Formula; System; Method; Remark; Lowest unoccupied state in the upper half of the slab, referenced to the vacuum level [eV]
initially bare (101̄0) surface of AlN after replacing 4.3 N per nm² with 3 F each; cell area 0.93 nm²; HSE06//r²SCAN+rVV10; a rebuilt layer, which a real surface needn't reach; -3.40